{"formula": "SiH4(ads) → SiH3(ads) + H(ads) on Mo(110) at a Br precoverage of 3.6 nm⁻²", "case": "cell cross-section 1.12 nm^2", "xc": "harmonic transition-state theory on rev-vdW-DF2", "remark": "this method missed its lab check on clean surfaces' barriers", "log10 of the reactive sticking probability at 300 °C, assuming no blocking by the layer": 0.0}